r²SCAN+rVV10 gives an m-Hf₀.₅Zr₀.₅O₂ (001) slab in vacuum (P21/c, 6 cation layers) (Hf and Zr in alternate planes, with 4 H2O taken up on each face per 27 Å² cell) (remark: not checked against measurements; some molecules are loosely bound and turn easily; sensitive to the arrangement of H) a relaxation of the metal-layer spacing d_1,2 compared with the bulk crystal (first layer on the side with the higher vacuum energy level) of 0.8 %, a relaxation of the metal-layer spacing d_2,3 compared with the bulk crystal (first layer on the side with the higher vacuum energy level) of -0.1 %, a relaxation of the metal-layer spacing d_3,4 compared with the bulk crystal (first layer on the side with the higher vacuum energy level) of -0.2 %, a relaxation of the metal-layer spacing d_4,5 compared with the bulk crystal (first layer on the side with the higher vacuum energy level) of -0.9 % and a relaxation of the metal-layer spacing d_5,6 compared with the bulk crystal (first layer on the side with the higher vacuum energy level) of -1.5 %. r²SCAN+rVV10 gives an unsupported 6-cation-layer HfO₂ (100) slab cleaved from the centrosymmetric orthorhombic Pbcn phase (indexed on a 4.9 × 5.7 × 5.2 Å cell, at +3% biaxial strain, bare) (remark: this method missed its lab check) an interlayer relaxation between cation layers 1 and 2 relative to the bulk (numbered from the surface, averaged over both faces) of -0.6 %, an interlayer relaxation between cation layers 2 and 3 relative to the bulk (numbered from the surface, averaged over both faces) of -0.2 % and an interlayer relaxation between cation layers 3 and 4 relative to the bulk (numbered from the surface, averaged over both faces) of -0.2 %.